Computed values

We ran harmonic transition-state theory on rev-vdW-DF2 on CH$_3$CCHC* → CH$_2$CCHC* + H* on Ni(111) (remark: this method missed its lab check on barriers) and found that its 200 °C forward rate constant, log10(k/s⁻¹) is 9.1, its 300 °C forward rate constant, log10(k/s⁻¹) is 9.7, its 400 °C forward rate constant, log10(k/s⁻¹) is 10.1 and its log10 of the site-normalized backward rate constant in s⁻¹ at unit coverages, 300 °C is 8.6. We ran harmonic transition-state theory on rev-vdW-DF2 on splitting of CHCHCHC* into co-products CHCHC* and CH* on the (111) face of rhodium (remark: this method missed its lab check on barriers) and found that its 200 °C forward rate constant, log10(k/s⁻¹) is 3.6, its 300 °C forward rate constant, log10(k/s⁻¹) is 5.3, its 400 °C forward rate constant, log10(k/s⁻¹) is 6.5 and its log10 of the site-normalized backward rate constant in s⁻¹ at unit coverages, 300 °C is 4.7.